Formula  System  Theory  Remark  Result
SiHCH3(ads) → SiCH3(ads) + H(ads) on Ti5Si3(0001) with mixed Si/Ti termination  -  rev-vdW-DF2  the program warned about an electronic state; the barrier may be too low, as DFT didn't follow the whole path  Si–H distance in the transition state, breaking bond 2.14 Å; magnitude of the imaginary frequency at the transition state in the rigid-slab approximation 220 1/cm; transition-state net Bader charge of the adsorbate -0.91 e; ZPVE correction to the forward barrier height -0.06 eV
SiH3CH3* → SiH2CH3* + H* on the Si-terminated Mo5Si3(110) surface  -  rev-vdW-DF2  the barrier may be too low, as DFT didn't follow the whole path; it probably has a faster way to split  Si–H distance in the transition state, breaking bond 1.95 Å; magnitude of the imaginary frequency at the transition state in the rigid-slab approximation 129 1/cm; transition-state net Bader charge of the adsorbate -0.35 e; ZPVE correction to the forward barrier height -0.04 eV
dissociation of adsorbed SiH2Cl2 into adsorbed SiHCl2 and adsorbed H on the Si-terminated (011) surface of PtSi (b < a < c setting) precovered with 15.8 Si per nm²  supercell area of 1.58 nm²  rev-vdW-DF2  the search may have missed a lower arrangement of the layer  Si–H distance in the transition state, breaking bond 1.64 Å; magnitude of the imaginary frequency at the transition state in the rigid-slab approximation 54 1/cm; transition-state net Bader charge of the adsorbate -0.34 e; ZPVE correction to the forward barrier height -0.07 eV
*SiH4 + *Cl → *SiH3 + *HCl on tetragonal MoSi2(112), Si-terminated, with 8.1 Cl/nm² preadsorbed  supercell area of 1.24 nm²  rev-vdW-DF2  the layer has a lower arrangement that the search missed; the barrier may be too high, as the path starts above the reactants' lowest state; the surface itself rearranges; the layer rearranges into a higher form than its reference, and a lower one may exist; may include a further rebuilding of the surface  Si–H distance in the transition state, breaking bond 1.82 Å; length of the forming H-Cl bond in the transition state 1.63 Å; magnitude of the imaginary frequency at the transition state in the rigid-slab approximation 801 1/cm; transition-state net Bader charge of the adsorbate -0.19 e; ZPVE correction to the forward barrier height -0.09 eV
the reaction SiH3N(CH3)2* → SiH2N(CH3)2* + H* on Si-terminated CoSi2(111) precovered with 3.6 CO per nm²  1.12 nm² cell  rev-vdW-DF2  -  Si–H distance in the transition state, breaking bond 1.57 Å; magnitude of the imaginary frequency at the transition state in the rigid-slab approximation 237 1/cm; transition-state net Bader charge of the adsorbate -0.16 e; ZPVE correction to the forward barrier height -0.02 eV
SiH2I2* → SiHI2* + H* step on a CoSi(100) slab with Co/Si termination and 0.6 iPr-dad per nm² already adsorbed  1.56 nm² cell, iPr-dad: 1,4-diisopropyl-1,4-diazabutadiene  rev-vdW-DF2  -  Si–H distance in the transition state, breaking bond 2.63 Å; magnitude of the imaginary frequency at the transition state in the rigid-slab approximation 375 1/cm; transition-state net Bader charge of the adsorbate -0.36 e; ZPVE correction to the forward barrier height -0.06 eV
surface reaction Si3H8_ad → SiH3SiHSiH3_ad + H_ad on Si-terminated TaSi2(10-12) in the presence of 15.7 coadsorbed F per nm²  supercell area of 1.53 nm²  rev-vdW-DF2  the layer has a lower arrangement that the search missed; the surface itself rearranges; counts from the reactant's rearranged layer; the top may be too high, as its layer is in a higher form than the reactant's; the search may have missed a lower arrangement of the layer; may include a further rebuilding of the surface  Si–H distance in the transition state, breaking bond 2.18 Å; magnitude of the imaginary frequency at the transition state in the rigid-slab approximation 983 1/cm; transition-state net Bader charge of the adsorbate 0.03 e; ZPVE correction to the forward barrier height -0.04 eV
SiH3Cl(ads) → SiH2Cl(ads) + H(ads) over O-precovered (13.4 per nm²) Ru/Si-terminated RuSi(110) of the CsCl type  supercell area of 0.97 nm²  rev-vdW-DF2  the layer has a lower arrangement that the search missed; the surface itself rearranges; counts from the reactant's rearranged layer; may include a further rebuilding of the surface  Si–H distance in the transition state, breaking bond 2.31 Å; magnitude of the imaginary frequency at the transition state in the rigid-slab approximation 489 1/cm; transition-state net Bader charge of the adsorbate 0.02 e; ZPVE correction to the forward barrier height -0.01 eV